Calculated properties

At the transition-state theory on rev-vdW-DF2//r2SCAN+rVV10 (no better than guessing on published processes) level, the initial uptake of tetrakis(dimethylamido)hafnium after the inhibitor acetic acid (100 Pa; a layer with a one-molecule gap in each cell wherever it stays, which leaves SiOCH with none) on bare W(110) versus methylated amorphous SiO$_{2}$ (SiOCH model) with 2.8 Si-CH$_{3}$ per nm² and 1.4 OH per nm² (under 10 Pa of precursor) (remark: this method missed its lab check on sticking probabilities; first steps on ideal surfaces, not a film's selectivity; one patch of a glass that a learned potential made; the slab may have a lower form; this approach missed its lab check on selectivity; uptake on SiOCH may be too high; uptake on W(110) is rough) shows a log10[uptake rate on W(110) / uptake rate on SiOCH] at 150 °C of -32.1, a log10[uptake rate on W(110) / uptake rate on SiOCH] at 250 °C of -28.0 and a log10[uptake rate on W(110) / uptake rate on SiOCH] at 350 °C of -25.2.